Relaxed structures from a DFT study of an adlayer of atomic F on Ir(100)

They can include metastable forms and reference structures, such as a clean host or a free molecule. Learned potentials proposed many of the starting structures, and made any amorphous part.

A slab (F16Ir80), relaxed in rev-vdW-DF2 with the first 48 atoms held:
96
Lattice="10.9144 0 0 0 10.9144 0 0 0 22.5" pbc="T T F"
Ir 0 0 6
Ir 2.729 0 6
Ir 5.457 0 6
Ir 8.186 0 6
Ir 0 2.729 6
Ir 2.729 2.729 6
Ir 5.457 2.729 6
Ir 8.186 2.729 6
Ir 0 5.457 6
Ir 2.729 5.457 6
Ir 5.457 5.457 6
Ir 8.186 5.457 6
Ir 0 8.186 6
Ir 2.729 8.186 6
Ir 5.457 8.186 6
Ir 8.186 8.186 6
Ir 1.364 1.364 7.929
Ir 4.093 1.364 7.929
Ir 6.822 1.364 7.929
Ir 9.55 1.364 7.929
Ir 1.364 4.093 7.929
Ir 4.093 4.093 7.929
Ir 6.822 4.093 7.929
Ir 9.55 4.093 7.929
Ir 1.364 6.822 7.929
Ir 4.093 6.822 7.929
Ir 6.822 6.822 7.929
Ir 9.55 6.822 7.929
Ir 1.364 9.55 7.929
Ir 4.093 9.55 7.929
Ir 6.822 9.55 7.929
Ir 9.55 9.55 7.929
Ir 0 0 9.859
Ir 2.729 0 9.859
Ir 5.457 0 9.859
Ir 8.186 0 9.859
Ir 0 2.729 9.859
Ir 2.729 2.729 9.859
Ir 5.457 2.729 9.859
Ir 8.186 2.729 9.859
Ir 0 5.457 9.859
Ir 2.729 5.457 9.859
Ir 5.457 5.457 9.859
Ir 8.186 5.457 9.859
Ir 0 8.186 9.859
Ir 2.729 8.186 9.859
Ir 5.457 8.186 9.859
Ir 8.186 8.186 9.859
Ir 1.364 1.364 11.822
Ir 4.093 1.365 11.822
Ir 6.821 1.364 11.821
Ir 9.55 1.364 11.822
Ir 1.364 4.097 11.822
Ir 4.093 4.097 11.822
Ir 6.822 4.097 11.823
Ir 9.55 4.097 11.822
Ir 1.364 6.821 11.825
Ir 4.093 6.822 11.825
Ir 6.822 6.821 11.825
Ir 9.55 6.822 11.824
Ir 1.365 9.545 11.822
Ir 4.093 9.546 11.823
Ir 6.821 9.546 11.822
Ir 9.55 9.546 11.823
Ir 0 2.739 13.692
Ir 2.729 2.739 13.691
Ir 5.457 2.739 13.692
Ir 8.186 2.739 13.691
Ir 0 5.466 13.677
Ir 2.729 5.466 13.676
Ir 5.457 5.467 13.677
Ir 8.186 5.467 13.677
Ir 0 8.177 13.676
Ir 2.729 8.177 13.677
Ir 5.457 8.177 13.677
Ir 8.186 8.177 13.676
Ir 0 10.904 13.692
Ir 2.729 10.904 13.691
Ir 5.457 10.904 13.692
Ir 8.185 10.904 13.691
F 1.365 2.742 15.281
F 4.09 2.739 15.281
F 6.823 2.741 15.281
F 9.547 2.739 15.281
F 1.365 10.903 15.281
F 4.09 10.9 15.28
F 6.822 10.904 15.281
F 9.547 10.901 15.281
F 0 5.408 15.566
F 2.729 5.408 15.566
F 5.457 5.408 15.566
F 8.186 5.408 15.566
F 0 8.236 15.566
F 2.728 8.235 15.566
F 5.457 8.235 15.566
F 8.186 8.235 15.566

A slab (F19Ir80), relaxed in rev-vdW-DF2 with the first 48 atoms held:
99
Lattice="10.9144 0 0 0 10.9144 0 0 0 22.5" pbc="T T F"
Ir 0 0 6
Ir 2.729 0 6
Ir 5.457 0 6
Ir 8.186 0 6
Ir 0 2.729 6
Ir 2.729 2.729 6
Ir 5.457 2.729 6
Ir 8.186 2.729 6
Ir 0 5.457 6
Ir 2.729 5.457 6
Ir 5.457 5.457 6
Ir 8.186 5.457 6
Ir 0 8.186 6
Ir 2.729 8.186 6
Ir 5.457 8.186 6
Ir 8.186 8.186 6
Ir 1.364 1.364 7.929
Ir 4.093 1.364 7.929
Ir 6.822 1.364 7.929
Ir 9.55 1.364 7.929
Ir 1.364 4.093 7.929
Ir 4.093 4.093 7.929
Ir 6.822 4.093 7.929
Ir 9.55 4.093 7.929
Ir 1.364 6.822 7.929
Ir 4.093 6.822 7.929
Ir 6.822 6.822 7.929
Ir 9.55 6.822 7.929
Ir 1.364 9.55 7.929
Ir 4.093 9.55 7.929
Ir 6.822 9.55 7.929
Ir 9.55 9.55 7.929
Ir 0 0 9.859
Ir 2.729 0 9.859
Ir 5.457 0 9.859
Ir 8.186 0 9.859
Ir 0 2.729 9.859
Ir 2.729 2.729 9.859
Ir 5.457 2.729 9.859
Ir 8.186 2.729 9.859
Ir 0 5.457 9.859
Ir 2.729 5.457 9.859
Ir 5.457 5.457 9.859
Ir 8.186 5.457 9.859
Ir 0 8.186 9.859
Ir 2.729 8.186 9.859
Ir 5.457 8.186 9.859
Ir 8.186 8.186 9.859
Ir 1.348 1.355 11.837
Ir 4.097 1.355 11.83
Ir 9.556 4.112 11.844
Ir 1.364 6.814 11.797
Ir 4.087 6.814 11.802
Ir 6.814 6.823 11.798
Ir 9.551 6.849 11.767
Ir 1.358 9.528 11.765
Ir 4.09 9.535 11.77
Ir 6.836 9.548 11.791
Ir 9.554 9.561 11.79
Ir 6.839 1.355 11.866
Ir 9.539 1.377 11.857
Ir 1.385 4.087 11.873
Ir 4.089 4.09 11.916
Ir 6.795 4.099 11.876
Ir 2.706 8.222 13.632
Ir 5.455 8.211 13.629
Ir 8.208 8.177 13.633
Ir 10.913 8.185 13.639
Ir 2.701 10.847 13.648
Ir 10.913 -0.001 13.69
Ir 5.458 2.603 13.742
Ir 10.912 2.733 13.713
Ir 8.2 2.841 13.736
Ir 2.693 5.541 13.744
Ir 8.22 5.535 13.673
Ir 10.912 5.461 13.694
Ir 5.449 10.839 13.662
Ir 8.221 10.851 13.744
Ir 2.708 2.581 13.765
Ir 5.46 5.553 13.75
F 8.305 1.452 15.203
F 2.741 4.069 15.172
F 5.339 4.053 15.172
F 6.864 6.003 15.213
F 4.059 6.145 15.215
F 6.811 10.429 15.202
F 4.076 10.596 15.197
F 9.619 5.623 15.278
F 1.264 5.947 15.263
F 9.665 10.429 15.26
F 1.312 10.735 15.251
F 5.594 1.739 15.482
F 2.754 1.8 15.533
F 7.992 3.746 15.458
F 0.002 8.187 15.522
F 8.234 8.174 15.524
F 2.677 8.317 15.52
F 5.455 8.267 15.518
F 10.903 2.74 15.608

A slab (F19Ir80), relaxed in rev-vdW-DF2 with the first 48 atoms held:
99
Lattice="10.9144 0 0 0 10.9144 0 0 0 22.5" pbc="T T F"
Ir 0 0 6
Ir 2.729 0 6
Ir 5.457 0 6
Ir 8.186 0 6
Ir 0 2.729 6
Ir 2.729 2.729 6
Ir 5.457 2.729 6
Ir 8.186 2.729 6
Ir 0 5.457 6
Ir 2.729 5.457 6
Ir 5.457 5.457 6
Ir 8.186 5.457 6
Ir 0 8.186 6
Ir 2.729 8.186 6
Ir 5.457 8.186 6
Ir 8.186 8.186 6
Ir 1.364 1.364 7.929
Ir 4.093 1.364 7.929
Ir 6.822 1.364 7.929
Ir 9.55 1.364 7.929
Ir 1.364 4.093 7.929
Ir 4.093 4.093 7.929
Ir 6.822 4.093 7.929
Ir 9.55 4.093 7.929
Ir 1.364 6.822 7.929
Ir 4.093 6.822 7.929
Ir 6.822 6.822 7.929
Ir 9.55 6.822 7.929
Ir 1.364 9.55 7.929
Ir 4.093 9.55 7.929
Ir 6.822 9.55 7.929
Ir 9.55 9.55 7.929
Ir 0 0 9.859
Ir 2.729 0 9.859
Ir 5.457 0 9.859
Ir 8.186 0 9.859
Ir 0 2.729 9.859
Ir 2.729 2.729 9.859
Ir 5.457 2.729 9.859
Ir 8.186 2.729 9.859
Ir 0 5.457 9.859
Ir 2.729 5.457 9.859
Ir 5.457 5.457 9.859
Ir 8.186 5.457 9.859
Ir 0 8.186 9.859
Ir 2.729 8.186 9.859
Ir 5.457 8.186 9.859
Ir 8.186 8.186 9.859
Ir 1.365 1.424 11.846
Ir 1.364 4.103 11.814
Ir 4.097 4.097 11.8
Ir 6.822 4.101 11.801
Ir 9.546 4.096 11.8
Ir 1.364 6.819 11.772
Ir 4.092 6.814 11.757
Ir 6.822 6.822 11.768
Ir 9.551 6.813 11.757
Ir 1.364 9.567 11.831
Ir 4.089 9.555 11.821
Ir 6.822 9.555 11.812
Ir 9.554 9.556 11.821
Ir 4.105 1.366 11.926
Ir 6.822 1.371 11.939
Ir 9.538 1.366 11.927
Ir 0.006 5.5 13.636
Ir 2.723 5.5 13.636
Ir 5.448 5.52 13.629
Ir 8.194 5.519 13.629
Ir 5.447 8.128 13.641
Ir 8.197 8.129 13.642
Ir 5.454 2.849 13.743
Ir 8.186 2.85 13.744
Ir 2.731 8.143 13.654
Ir 10.91 8.143 13.654
Ir 2.768 10.799 13.718
Ir 10.875 10.799 13.718
Ir 0.007 2.784 13.755
Ir 2.724 2.783 13.754
Ir 5.461 10.766 13.77
Ir 8.183 10.767 13.769
F 2.979 1.229 15.213
F 10.664 1.23 15.212
F 5.534 1.391 15.152
F 8.108 1.391 15.153
F 4.096 3.433 15.235
F 9.547 3.432 15.233
F 6.821 3.489 15.226
F 1.364 7.901 15.212
F 6.822 7.942 15.186
F 4.036 8.006 15.232
F 9.607 8.002 15.233
F 1.365 10.307 15.188
F 1.365 3.252 15.282
F 0.017 5.604 15.522
F 2.711 5.606 15.522
F 5.442 5.676 15.514
F 8.201 5.675 15.514
F 5.409 10.032 15.56
F 8.235 10.032 15.559

A slab (F19Ir80), relaxed in rev-vdW-DF2 with the first 48 atoms held:
99
Lattice="10.9144 0 0 0 10.9144 0 0 0 22.5" pbc="T T F"
Ir 0 0 6
Ir 2.729 0 6
Ir 5.457 0 6
Ir 8.186 0 6
Ir 0 2.729 6
Ir 2.729 2.729 6
Ir 5.457 2.729 6
Ir 8.186 2.729 6
Ir 0 5.457 6
Ir 2.729 5.457 6
Ir 5.457 5.457 6
Ir 8.186 5.457 6
Ir 0 8.186 6
Ir 2.729 8.186 6
Ir 5.457 8.186 6
Ir 8.186 8.186 6
Ir 1.364 1.364 7.929
Ir 4.093 1.364 7.929
Ir 6.822 1.364 7.929
Ir 9.55 1.364 7.929
Ir 1.364 4.093 7.929
Ir 4.093 4.093 7.929
Ir 6.822 4.093 7.929
Ir 9.55 4.093 7.929
Ir 1.364 6.822 7.929
Ir 4.093 6.822 7.929
Ir 6.822 6.822 7.929
Ir 9.55 6.822 7.929
Ir 1.364 9.55 7.929
Ir 4.093 9.55 7.929
Ir 6.822 9.55 7.929
Ir 9.55 9.55 7.929
Ir 0 0 9.859
Ir 2.729 0 9.859
Ir 5.457 0 9.859
Ir 8.186 0 9.859
Ir 0 2.729 9.859
Ir 2.729 2.729 9.859
Ir 5.457 2.729 9.859
Ir 8.186 2.729 9.859
Ir 0 5.457 9.859
Ir 2.729 5.457 9.859
Ir 5.457 5.457 9.859
Ir 8.186 5.457 9.859
Ir 0 8.186 9.859
Ir 2.729 8.186 9.859
Ir 5.457 8.186 9.859
Ir 8.186 8.186 9.859
Ir 1.357 1.364 11.792
Ir 4.08 1.371 11.774
Ir 6.803 1.36 11.83
Ir 1.364 4.09 11.787
Ir 4.074 4.098 11.764
Ir 6.813 4.11 11.837
Ir 1.371 6.802 11.796
Ir 4.097 6.813 11.797
Ir 4.09 9.535 11.791
Ir 1.371 9.56 11.793
Ir 9.514 1.341 11.86
Ir 9.546 4.068 11.872
Ir 6.841 6.831 11.861
Ir 9.577 6.805 11.864
Ir 6.813 9.531 11.87
Ir 9.561 9.568 11.875
Ir 2.752 0.007 13.629
Ir 2.754 2.758 13.633
Ir 5.393 2.756 13.648
Ir 2.716 8.168 13.631
Ir 0.087 0.047 13.74
Ir 5.383 0.007 13.666
Ir 0.086 2.75 13.664
Ir 2.728 5.45 13.65
Ir 5.458 5.456 13.692
Ir 8.191 5.455 13.722
Ir 5.39 8.149 13.742
Ir 0.075 8.197 13.653
Ir 8.066 10.912 13.737
Ir 8.048 2.745 13.765
Ir 0.029 5.349 13.791
Ir 8.322 8.172 13.75
F 9.582 2.805 15.131
F 9.503 0.186 15.174
F 0.703 1.445 15.187
F 5.141 1.383 15.199
F 0.2 6.868 15.196
F 6.898 8.058 15.185
F 0.511 9.544 15.203
F 4.96 9.556 15.203
F 5.324 4.138 15.256
F 4.958 6.706 15.256
F 2.8 0.008 15.517
F 7.306 2.649 15.542
F 2.853 2.794 15.523
F 0.288 4.532 15.539
F 2.746 5.44 15.532
F 2.697 8.147 15.521
F 9.17 8.404 15.489
F 7.194 10.749 15.473
F 8.167 5.465 15.614

A slab (F19Ir80), relaxed in rev-vdW-DF2 with the first 48 atoms held:
99
Lattice="10.9144 0 0 0 10.9144 0 0 0 22.5" pbc="T T F"
Ir 0 0 6
Ir 2.729 0 6
Ir 5.457 0 6
Ir 8.186 0 6
Ir 0 2.729 6
Ir 2.729 2.729 6
Ir 5.457 2.729 6
Ir 8.186 2.729 6
Ir 0 5.457 6
Ir 2.729 5.457 6
Ir 5.457 5.457 6
Ir 8.186 5.457 6
Ir 0 8.186 6
Ir 2.729 8.186 6
Ir 5.457 8.186 6
Ir 8.186 8.186 6
Ir 1.364 1.364 7.929
Ir 4.093 1.364 7.929
Ir 6.822 1.364 7.929
Ir 9.55 1.364 7.929
Ir 1.364 4.093 7.929
Ir 4.093 4.093 7.929
Ir 6.822 4.093 7.929
Ir 9.55 4.093 7.929
Ir 1.364 6.822 7.929
Ir 4.093 6.822 7.929
Ir 6.822 6.822 7.929
Ir 9.55 6.822 7.929
Ir 1.364 9.55 7.929
Ir 4.093 9.55 7.929
Ir 6.822 9.55 7.929
Ir 9.55 9.55 7.929
Ir 0 0 9.859
Ir 2.729 0 9.859
Ir 5.457 0 9.859
Ir 8.186 0 9.859
Ir 0 2.729 9.859
Ir 2.729 2.729 9.859
Ir 5.457 2.729 9.859
Ir 8.186 2.729 9.859
Ir 0 5.457 9.859
Ir 2.729 5.457 9.859
Ir 5.457 5.457 9.859
Ir 8.186 5.457 9.859
Ir 0 8.186 9.859
Ir 2.729 8.186 9.859
Ir 5.457 8.186 9.859
Ir 8.186 8.186 9.859
Ir 1.364 1.364 11.805
Ir 4.084 1.371 11.768
Ir 6.822 1.365 11.823
Ir 1.372 4.088 11.794
Ir 4.085 4.101 11.768
Ir 6.829 4.097 11.825
Ir 1.373 6.827 11.794
Ir 4.087 6.813 11.768
Ir 6.83 6.817 11.825
Ir 4.083 9.544 11.768
Ir 6.821 9.549 11.824
Ir 1.364 9.551 11.805
Ir 9.552 1.358 11.932
Ir 9.56 4.08 11.889
Ir 9.561 6.834 11.89
Ir 9.551 9.557 11.932
Ir 2.779 0 13.628
Ir 5.392 0 13.64
Ir 2.767 2.75 13.631
Ir 5.396 2.753 13.646
Ir 2.754 5.457 13.64
Ir 2.767 8.164 13.631
Ir 5.396 8.162 13.646
Ir 0.119 0 13.749
Ir 0.092 2.758 13.748
Ir 0.011 5.457 13.701
Ir 5.46 5.457 13.677
Ir 8.184 5.457 13.718
Ir 0.093 8.157 13.748
Ir 8.036 0 13.771
Ir 8.046 2.749 13.766
Ir 8.045 8.164 13.767
F 9.565 0.001 15.161
F 0.716 1.383 15.221
F 5.175 1.378 15.182
F 9.535 2.648 15.175
F 5.254 4.15 15.237
F 5.251 6.766 15.236
F 9.536 8.271 15.174
F 0.717 9.532 15.221
F 5.177 9.536 15.183
F 0.475 4.185 15.278
F 0.47 6.728 15.28
F 2.908 0 15.513
F 7.276 0.001 15.542
F 2.874 2.778 15.519
F 7.265 2.772 15.534
F 2.84 5.458 15.521
F 2.874 8.137 15.519
F 7.268 8.141 15.536
F 8.21 5.455 15.612

A slab (F22Ir80), relaxed in rev-vdW-DF2 with the first 48 atoms held:
102
Lattice="10.9144 0 0 0 10.9144 0 0 0 22.5" pbc="T T F"
Ir 0 0 6
Ir 2.729 0 6
Ir 5.457 0 6
Ir 8.186 0 6
Ir 0 2.729 6
Ir 2.729 2.729 6
Ir 5.457 2.729 6
Ir 8.186 2.729 6
Ir 0 5.457 6
Ir 2.729 5.457 6
Ir 5.457 5.457 6
Ir 8.186 5.457 6
Ir 0 8.186 6
Ir 2.729 8.186 6
Ir 5.457 8.186 6
Ir 8.186 8.186 6
Ir 1.364 1.364 7.929
Ir 4.093 1.364 7.929
Ir 6.822 1.364 7.929
Ir 9.55 1.364 7.929
Ir 1.364 4.093 7.929
Ir 4.093 4.093 7.929
Ir 6.822 4.093 7.929
Ir 9.55 4.093 7.929
Ir 1.364 6.822 7.929
Ir 4.093 6.822 7.929
Ir 6.822 6.822 7.929
Ir 9.55 6.822 7.929
Ir 1.364 9.55 7.929
Ir 4.093 9.55 7.929
Ir 6.822 9.55 7.929
Ir 9.55 9.55 7.929
Ir 0 0 9.859
Ir 2.729 0 9.859
Ir 5.457 0 9.859
Ir 8.186 0 9.859
Ir 0 2.729 9.859
Ir 2.729 2.729 9.859
Ir 5.457 2.729 9.859
Ir 8.186 2.729 9.859
Ir 0 5.457 9.859
Ir 2.729 5.457 9.859
Ir 5.457 5.457 9.859
Ir 8.186 5.457 9.859
Ir 0 8.186 9.859
Ir 2.729 8.186 9.859
Ir 5.457 8.186 9.859
Ir 8.186 8.186 9.859
Ir 6.82 1.344 11.827
Ir 4.097 1.388 11.823
Ir 4.075 4.089 11.834
Ir 6.852 4.11 11.803
Ir 1.372 6.83 11.8
Ir 4.063 6.816 11.836
Ir 6.813 6.834 11.829
Ir 9.525 6.797 11.766
Ir 4.074 9.524 11.798
Ir 6.796 9.525 11.828
Ir 9.539 9.544 11.799
Ir 1.389 9.577 11.798
Ir 9.524 1.325 11.853
Ir 1.372 1.379 11.854
Ir 1.362 4.045 11.854
Ir 9.57 4.069 11.862
Ir 8.165 2.738 13.607
Ir 0.024 5.541 13.589
Ir 5.48 5.452 13.578
Ir 8.224 8.191 13.593
Ir 0.052 8.256 13.635
Ir 0.016 10.873 13.605
Ir 5.411 10.868 13.584
Ir 5.538 2.836 13.72
Ir 2.683 8.199 13.666
Ir 2.79 0.003 13.755
Ir 2.849 2.731 13.759
Ir 2.632 5.447 13.778
Ir 10.751 2.559 13.879
Ir 8.355 5.606 13.876
Ir 5.264 8.006 13.933
Ir 7.979 10.779 13.899
F 5.432 1.25 15.1
F 1.43 2.29 15.137
F 10.826 4.277 15.125
F 4.213 5.214 15.106
F 0.395 6.934 15.139
F 9.569 8.519 15.144
F 9.673 10.812 15.141
F 7.819 1.554 15.18
F 8.363 3.934 15.195
F 6.688 5.662 15.163
F 7.013 7.983 15.159
F 5.163 9.664 15.185
F 1.142 10.566 15.231
F 3.55 2.889 15.541
F 5.928 3.453 15.492
F 2.5 8.315 15.547
F 3.33 0.231 15.564
F 10.115 2.108 15.628
F 2.018 5.329 15.584
F 8.996 6.194 15.581
F 7.451 10.216 15.641
F 4.75 7.4 15.661

A slab (F22Ir80), relaxed in rev-vdW-DF2 with the first 48 atoms held:
102
Lattice="10.9144 0 0 0 10.9144 0 0 0 22.5" pbc="T T F"
Ir 0 0 6
Ir 2.729 0 6
Ir 5.457 0 6
Ir 8.186 0 6
Ir 0 2.729 6
Ir 2.729 2.729 6
Ir 5.457 2.729 6
Ir 8.186 2.729 6
Ir 0 5.457 6
Ir 2.729 5.457 6
Ir 5.457 5.457 6
Ir 8.186 5.457 6
Ir 0 8.186 6
Ir 2.729 8.186 6
Ir 5.457 8.186 6
Ir 8.186 8.186 6
Ir 1.364 1.364 7.929
Ir 4.093 1.364 7.929
Ir 6.822 1.364 7.929
Ir 9.55 1.364 7.929
Ir 1.364 4.093 7.929
Ir 4.093 4.093 7.929
Ir 6.822 4.093 7.929
Ir 9.55 4.093 7.929
Ir 1.364 6.822 7.929
Ir 4.093 6.822 7.929
Ir 6.822 6.822 7.929
Ir 9.55 6.822 7.929
Ir 1.364 9.55 7.929
Ir 4.093 9.55 7.929
Ir 6.822 9.55 7.929
Ir 9.55 9.55 7.929
Ir 0 0 9.859
Ir 2.729 0 9.859
Ir 5.457 0 9.859
Ir 8.186 0 9.859
Ir 0 2.729 9.859
Ir 2.729 2.729 9.859
Ir 5.457 2.729 9.859
Ir 8.186 2.729 9.859
Ir 0 5.457 9.859
Ir 2.729 5.457 9.859
Ir 5.457 5.457 9.859
Ir 8.186 5.457 9.859
Ir 0 8.186 9.859
Ir 2.729 8.186 9.859
Ir 5.457 8.186 9.859
Ir 8.186 8.186 9.859
Ir 1.349 1.372 11.802
Ir 4.102 1.394 11.802
Ir 1.349 4.064 11.815
Ir 4.085 4.073 11.839
Ir 6.848 4.098 11.813
Ir 1.379 6.816 11.789
Ir 4.078 6.797 11.827
Ir 6.822 6.826 11.834
Ir 9.567 6.842 11.815
Ir 4.083 9.529 11.798
Ir 6.774 9.53 11.845
Ir 9.523 9.539 11.798
Ir 1.368 9.561 11.78
Ir 9.539 1.318 11.872
Ir 6.806 1.351 11.851
Ir 9.563 4.092 11.853
Ir 2.749 0.018 13.613
Ir 2.694 2.702 13.648
Ir 8.184 2.736 13.61
Ir 5.49 5.436 13.584
Ir 0.031 5.527 13.602
Ir 2.72 8.173 13.637
Ir 8.197 8.198 13.592
Ir 5.381 10.888 13.613
Ir 0.092 0.022 13.655
Ir 0.067 8.251 13.697
Ir 2.633 5.417 13.762
Ir 5.569 2.834 13.884
Ir 8.364 5.623 13.896
Ir 5.267 8.002 13.933
Ir 7.988 10.793 13.869
Ir 10.773 2.531 13.976
F 10.832 4.279 15.139
F 4.222 5.185 15.107
F 0.726 9.632 15.146
F 9.656 10.86 15.114
F 5.438 1.123 15.228
F 7.859 1.552 15.187
F 3.846 2.832 15.244
F 8.425 3.938 15.185
F 6.685 5.641 15.176
F 0.355 6.895 15.187
F 6.989 7.999 15.164
F 9.444 8.483 15.172
F 5.031 9.665 15.188
F 1.541 2.427 15.272
F 2.831 0.097 15.505
F 2.584 8.175 15.519
F 6.121 3.384 15.616
F 2.032 5.308 15.574
F 8.971 6.181 15.617
F 7.421 10.225 15.605
F 10.163 2.116 15.731
F 4.793 7.364 15.662

A slab (F22Ir80), relaxed in rev-vdW-DF2 with the first 48 atoms held:
102
Lattice="10.9144 0 0 0 10.9144 0 0 0 22.5" pbc="T T F"
Ir 0 0 6
Ir 2.729 0 6
Ir 5.457 0 6
Ir 8.186 0 6
Ir 0 2.729 6
Ir 2.729 2.729 6
Ir 5.457 2.729 6
Ir 8.186 2.729 6
Ir 0 5.457 6
Ir 2.729 5.457 6
Ir 5.457 5.457 6
Ir 8.186 5.457 6
Ir 0 8.186 6
Ir 2.729 8.186 6
Ir 5.457 8.186 6
Ir 8.186 8.186 6
Ir 1.364 1.364 7.929
Ir 4.093 1.364 7.929
Ir 6.822 1.364 7.929
Ir 9.55 1.364 7.929
Ir 1.364 4.093 7.929
Ir 4.093 4.093 7.929
Ir 6.822 4.093 7.929
Ir 9.55 4.093 7.929
Ir 1.364 6.822 7.929
Ir 4.093 6.822 7.929
Ir 6.822 6.822 7.929
Ir 9.55 6.822 7.929
Ir 1.364 9.55 7.929
Ir 4.093 9.55 7.929
Ir 6.822 9.55 7.929
Ir 9.55 9.55 7.929
Ir 0 0 9.859
Ir 2.729 0 9.859
Ir 5.457 0 9.859
Ir 8.186 0 9.859
Ir 0 2.729 9.859
Ir 2.729 2.729 9.859
Ir 5.457 2.729 9.859
Ir 8.186 2.729 9.859
Ir 0 5.457 9.859
Ir 2.729 5.457 9.859
Ir 5.457 5.457 9.859
Ir 8.186 5.457 9.859
Ir 0 8.186 9.859
Ir 2.729 8.186 9.859
Ir 5.457 8.186 9.859
Ir 8.186 8.186 9.859
Ir 6.823 1.339 11.829
Ir 1.357 1.382 11.845
Ir 4.106 1.403 11.797
Ir 4.071 4.093 11.832
Ir 6.847 4.108 11.801
Ir 1.367 6.822 11.8
Ir 4.061 6.815 11.838
Ir 6.81 6.838 11.834
Ir 9.524 6.796 11.771
Ir 4.083 9.52 11.787
Ir 6.787 9.527 11.832
Ir 1.375 9.57 11.787
Ir 9.549 9.555 11.822
Ir 9.538 1.306 11.889
Ir 1.356 4.05 11.854
Ir 9.571 4.065 11.867
Ir 2.776 0.011 13.616
Ir 8.162 2.745 13.608
Ir 5.483 5.447 13.58
Ir 0.02 5.539 13.598
Ir 0.059 8.247 13.642
Ir 8.222 8.193 13.596
Ir 5.391 10.884 13.582
Ir 5.529 2.826 13.721
Ir 2.679 8.21 13.655
Ir 0.143 10.854 13.727
Ir 2.836 2.719 13.753
Ir 2.628 5.447 13.78
Ir 7.965 10.803 13.84
Ir 10.757 2.575 13.885
Ir 8.353 5.617 13.888
Ir 5.263 8.004 13.929
F 5.308 1.223 15.125
F 1.423 2.279 15.15
F 10.826 4.272 15.141
F 4.213 5.204 15.102
F 9.558 8.538 15.14
F 9.554 10.85 15.061
F 7.744 1.567 15.169
F 8.36 3.937 15.197
F 6.679 5.656 15.174
F 0.384 6.93 15.154
F 6.992 7.988 15.156
F 5.074 9.677 15.167
F 3.044 0.128 15.482
F 3.535 2.89 15.535
F 5.926 3.429 15.492
F 2.497 8.336 15.531
F 0.792 10.427 15.503
F 10.089 2.103 15.623
F 2.02 5.336 15.587
F 8.985 6.202 15.596
F 7.385 10.225 15.578
F 4.735 7.399 15.654

A slab (F22Ir80), relaxed in rev-vdW-DF2 with the first 48 atoms held:
102
Lattice="10.9144 0 0 0 10.9144 0 0 0 22.5" pbc="T T F"
Ir 0 0 6
Ir 2.729 0 6
Ir 5.457 0 6
Ir 8.186 0 6
Ir 0 2.729 6
Ir 2.729 2.729 6
Ir 5.457 2.729 6
Ir 8.186 2.729 6
Ir 0 5.457 6
Ir 2.729 5.457 6
Ir 5.457 5.457 6
Ir 8.186 5.457 6
Ir 0 8.186 6
Ir 2.729 8.186 6
Ir 5.457 8.186 6
Ir 8.186 8.186 6
Ir 1.364 1.364 7.929
Ir 4.093 1.364 7.929
Ir 6.822 1.364 7.929
Ir 9.55 1.364 7.929
Ir 1.364 4.093 7.929
Ir 4.093 4.093 7.929
Ir 6.822 4.093 7.929
Ir 9.55 4.093 7.929
Ir 1.364 6.822 7.929
Ir 4.093 6.822 7.929
Ir 6.822 6.822 7.929
Ir 9.55 6.822 7.929
Ir 1.364 9.55 7.929
Ir 4.093 9.55 7.929
Ir 6.822 9.55 7.929
Ir 9.55 9.55 7.929
Ir 0 0 9.859
Ir 2.729 0 9.859
Ir 5.457 0 9.859
Ir 8.186 0 9.859
Ir 0 2.729 9.859
Ir 2.729 2.729 9.859
Ir 5.457 2.729 9.859
Ir 8.186 2.729 9.859
Ir 0 5.457 9.859
Ir 2.729 5.457 9.859
Ir 5.457 5.457 9.859
Ir 8.186 5.457 9.859
Ir 0 8.186 9.859
Ir 2.729 8.186 9.859
Ir 5.457 8.186 9.859
Ir 8.186 8.186 9.859
Ir 6.813 1.336 11.832
Ir 1.36 1.387 11.832
Ir 4.098 1.397 11.802
Ir 4.07 4.084 11.833
Ir 6.845 4.1 11.801
Ir 1.381 6.815 11.789
Ir 4.077 6.806 11.823
Ir 6.827 6.824 11.83
Ir 9.565 6.839 11.815
Ir 4.076 9.525 11.788
Ir 6.771 9.523 11.847
Ir 9.516 9.539 11.795
Ir 1.367 9.564 11.781
Ir 9.532 1.317 11.862
Ir 1.353 4.051 11.851
Ir 9.563 4.083 11.871
Ir 0.073 0.013 13.646
Ir 2.749 0.001 13.622
Ir 8.161 2.735 13.606
Ir 5.483 5.443 13.577
Ir 0.032 5.538 13.607
Ir 2.717 8.176 13.636
Ir 8.199 8.198 13.598
Ir 5.375 10.882 13.6
Ir 5.527 2.816 13.72
Ir 0.059 8.257 13.694
Ir 2.831 2.706 13.763
Ir 2.634 5.434 13.775
Ir 10.751 2.548 13.908
Ir 8.364 5.621 13.903
Ir 5.261 8.001 13.945
Ir 7.965 10.793 13.88
F 10.853 4.257 15.123
F 4.215 5.198 15.102
F 9.636 10.875 15.108
F 5.27 1.211 15.15
F 7.745 1.557 15.174
F 1.424 2.255 15.169
F 8.364 3.927 15.189
F 6.681 5.649 15.168
F 0.334 6.901 15.187
F 6.988 7.998 15.167
F 9.428 8.484 15.186
F 0.705 9.636 15.151
F 5.056 9.684 15.193
F 2.828 0.04 15.512
F 3.528 2.894 15.543
F 5.929 3.416 15.49
F 2.572 8.182 15.519
F 2.025 5.349 15.584
F 8.974 6.161 15.628
F 7.416 10.224 15.62
F 10.082 2.138 15.662
F 4.786 7.378 15.676
